Simulation summary

Within GGA-PBEsol, CsCl-type AgSc is found to have a lattice parameter a of 3.381 Å, a ρ_calc of 6.568 g/cm³, an average distance from each atom to its closest neighbor of 2.928 Å and a shortest interatomic distance of 2.928 Å. In the lab, it shows a = 3.412 Å (CsCl type, 298 K).

Within PBE+D3(BJ), Mo4Se7Te (space group Pm) is found to have a lattice parameter a of 5.719 Å, a b-axis lattice constant of 3.305 Å and a unit-cell edge length c of 12.89 Å.